Calculated properties

Within Stillinger-Weber (force field), Cd5Hg2Te7 (R3m) is found to have a lowest zone-center optical phonon frequency (negative if imaginary) of 19.57 cm⁻¹.
Within MACE-MPA-0 (machine-learned potential), Nb7Sn (I4/mmm) is found to have a lowest zone-center optical phonon frequency (negative if imaginary) of 104.6 cm⁻¹.
AuK3S2 (R32) was studied in SG4, where its lowest zone-center optical phonon frequency (negative if imaginary) equals -26.37 cm⁻¹, its relative permittivity εr (electronic contribution, averaged over directions) equals 2.998 and its orientationally averaged refractive index in the long-wavelength limit equals 1.732.
Hf2Ti2NbN5 (R-3m) was studied in DFT (PBEsol), where its lowest zone-center optical phonon frequency (negative if imaginary) equals 88.32 cm⁻¹.
Au5Pt3 (Cmmm) was studied in PET-MAD-S 1.6 (machine-learned potential) (remark: doubtful: it relaxed to a cell whose proportions differ from the given one's by over 8%), where its lowest zone-center optical phonon frequency (negative if imaginary) equals 58.24 cm⁻¹.
ordered Cd0.75Zn0.25Se0.5Te0.5 (R3m) was studied in DFT-LDA, where its lowest zone-center optical phonon frequency (negative if imaginary) equals 22.92 cm⁻¹.
ZnTiH6 (Fm-3m) was studied in r2SCAN meta-GGA, where its lowest zone-center optical phonon frequency (negative if imaginary) equals -619.0 cm⁻¹.
Al5Ru6P (Immm) was studied in DFT (PBEsol), where its lowest zone-center optical phonon frequency (negative if imaginary) equals 120.5 cm⁻¹.